Simulation summary

At the rev-vdW-DF2 level, the band of the rock of CH3 bonded to C (mixed with the rock of CH2 bonded to C and N; the lower in wavenumber of 2 such; 2 modes per cell) at the reacting site after the step N-H* + Hf(NEtMe)4 → N-Hf(NEtMe)3* + HNEtMe on dimerized Si(100)-(2×1) slab with one Si–NH2 and one Si–H bond per dimer (all Si–NH2 on the same side of the row) (1.2 nm² per periodic cell) (remark: not checked against measurements; the product may have lower forms) shows an infrared intensity (per cell, field normal to the surface) of 1.3 km/mol.
According to PBEsol, the band of the C-C stretch of CH3 bonded to C (mixed with the O-C stretch of CH bonded to two C and O; the lower in wavenumber of 2 such; one mode per cell) at the reacting site before the step O-AlMe(OiPr)* + H2O → O-Al(OH)(OiPr)* + CH4 (earlier: AlMe2(OiPr) monomer binds at O-H and loses Me as CH4) on amorphous InGaZnO4 surface model (OH coverage = 6.9 nm⁻²) (1.2 nm² per periodic cell) (remark: not checked against measurements; one small patch, and a learned potential made the glass) has an infrared intensity (per cell, field normal to the surface) of 0.0 km/mol.
At the PBEsol level, the band of the bend of OH bonded to Si (the 2nd highest in wavenumber of 3 such; one mode per cell) at the reacting site before the step O-H* + SiMe3(OMe) → O-SiMe2(OMe)* + CH4 on amorphous SiO2 surface model (OH coverage = 4.1 nm⁻²) (1.5 nm² per periodic cell) (remark: not checked against measurements; one small patch, and a learned potential made the glass; rough, from few k-points) shows an infrared intensity (per cell, summed over both in-plane directions) of 24 km/mol.
At the PBEsol level, the band of the symmetric Cu-N stretch of N bonded to two C and two Cu (mixed with the motion of the slab's own bonds; one mode per cell) at the reacting site after the step SiMe3(NMe2) → SiMe3* + NMe2* on clean Cu(100) (1.0 nm² per periodic cell) (remark: not checked against measurements; the product may have lower forms) shows an infrared intensity (per cell, field normal to the surface) of 1.0 km/mol.